Simulation summary

- NbGeSi₂O₈ [Pm]: GGA-PBEsol energy of formation -2.49 eV/atom
- La₂Te₂HF [P-6m2]: DFT-LDA bulk modulus 77 GPa
- Ba3Ga4Pb2 [C2/m]: v2-sregTM calculated band gap 0.00 eV
- ordered Mg₀.₅Cd₀.₂₅Zn₀.₂₅S [P3m1]: HSE volume 22.6 Å³/atom
- CuNbO3 [P21/c]: GGA-PBEsol (remark: without LO-TO splitting) top optical phonon 793 cm-1
- Co5Cu4 [I4/mmm]: r²SCAN net moment 1.04 μB/atom
- C4H12Si [Pnma], at 8 GPa: DD-r²SCANH calculated band gap 9.60 eV
- MoSn₂S₄Se₂ [C2/m]: PBEsol+DMFT largest lasting moment of a d shell in the paramagnet 1.357 μB, largest instantaneous moment of a d shell 2.157 μB
- SrAu3Pb [P4/nmm], on the lattice of SrAu3Ge: HSE density of states within about 0.2 eV of the Fermi level 0.372 states/eV per atom
- PtCuAl [Imma]: PET-OMat-S (machine-learned potential) volume 13.7 Å³/atom
- tetragonal silver gallium sulfide: vdW-DF calculated band gap 1.39 eV; vs observed: band gap 2.7 eV (chalcopyrite, 298 K)
- PtCuPO₂ [Cmc2₁]: MACE-MPA-0 (machine-learned potential) bulk modulus 64 GPa
- PICl₆ [P-42₁m]: HSE06+D3 onset of strong absorption (10 per μm) 4.731 eV, reflectance at 589 nm 8.572 %, refractive index at 589 nm 1.828, extinction coefficient at 589 nm 0.000, refractive index at 193 nm 1.596, extinction coefficient at 193 nm 0.309
- AlMo₃ [Immm]: MACE-MPA-0 (machine-learned potential) bulk modulus 240 GPa
- In₃AlNAs₃ [P3m1]: r²SCAN density 5.372 g/cm³, mean distance to the nearest neighbour 2.404 Å, lattice constant a 4.041 Å, lattice constant c 13.34 Å, mean distance from the In site to its first shell of neighbours 2.478 Å
- Ta11W [Cmmm], +4.5% biaxial strain in the (001) plane, other dimensions held: EAM (force field) energy relative to the unstrained cell 90.91 meV/atom, mean in-plane stress, positive in tension 16.60 GPa